Computed values

[PBEsol] Pb3HgZnS5 (R3m): cell volume per atom = 28.5 Å³ per atom
[PET-OMat-S (machine-learned potential)] Fe3Pd2Pt4Ni3 (P2/m): formation energy = -0.17 eV/atom
[r2SCAN+D3(BJ)] In5GaSe6 (Cm), (001) plane strained biaxially by -1%: cell volume per atom = 28.3 Å³ per atom
[r2SCAN] Ru2CoAl4 (P4/mmm): formation energy = -0.56 eV/atom
[r2SCAN] Ti2MoCu6 (P6/mmm), 4.5 GPa: cell volume per atom = 12.6 Å³ per atom
[HSE06] Pd7Pb (Fm-3m), 4 GPa: cell volume per atom = 15.5 Å³ per atom
[PBEsol] Mo10CuAgAl4 (I-42m): cell volume per atom = 14.9 Å³ per atom
[PET-OMat-S (machine-learned potential)] AlBiSe (Cmc21): cell volume per atom = 30.4 Å³ per atom
[HISS] Co2NiPd (P4/nmm), lattice parameters set to Co2PtPd values: magnetization M = 1.34 Bohr magnetons per atom
[r2SCAN] Hf2Zr3N4 (P-3m1), +3% biaxial strain in the (0001) plane (remark: doubtful): ΔE vs. the undeformed cell = 30.31 meV per atom
[PBEsol] Pb2ZrO6 (P-3m1), lattice parameters set to Ce2ZrO6 values (remark: doubtful: the gap is so narrow that the bands may be crossed or inverted): calculated Eg^dir = 0.517 eV
[PET-OMat-S (machine-learned potential)] CuCo2Ni (I-4m2): lowest optical phonon frequency at Γ (imaginary shown as negative) = 185.1 cm-1
[SCAN] PtNi3Si4 (Cmc21), strained +2.25% in shear between [100] and [010]: N(E) within ~0.4 eV of EF = 0.277 states/eV per atom
[PBEsol] cubic quadruple perovskite SrMn7O12, (001) plane strained biaxially by -2%: magnetization M = 1.32 Bohr magnetons per atom
[PET-OMat-S (machine-learned potential)] KTlGe2H6 (Pm) (remark: without LO-TO splitting): highest-frequency Γ mode without LO–TO splitting = 1748 cm-1
[r2SCAN+D3(BJ)-ATM] Cs2CdSnTeSe3 (Cmc21) (remark: doubtful: it includes the strain energy of another functional's geometry): formation energy = -0.96 eV/atom
[HSE12s] CdZn5Te6 (P3m1): calculated Eg^dir = 1.978 eV
[PBEsol] Hf3Cr2In3 (Immm), AFM, alternating (010) planes: cell volume per atom = 18.8 Å³ per atom
[r2SCAN] Th3P4-type Sm3S4: maximum site-projected spin moment = 5.139 Bohr magnetons
[r2SCAN] Au2CuSn4 (C2/m), (010) biaxial strain, ε∥ = +4.5%, ε⊥ = 0 (remark: doubtful): shortest Cu nearest-neighbour distance = 2.777 angstrom
[r2SCAN] LiAgGaBO4 (I-4): ρ = 5.332 g/cm3, mean distance to the closest neighbouring atom = 1.712 angstrom, unit-cell parameter a = 4.714 angstrom, unit-cell parameter c = 7.268 angstrom, average Li-site bond length (4 nearest neighbors) = 2.067 angstrom
[PBEsol] Ba2RuMgN (P4/mmm): cell volume per atom = 25.2 Å³ per atom
[BLYP] ZrRh6Al (P4/mmm): N(E) within ~0.2 eV of EF = 0.777 states/eV per atom
[GLLB-SC] LiYTi2O6 (R3): CBM effective mass = 2.99 mₑ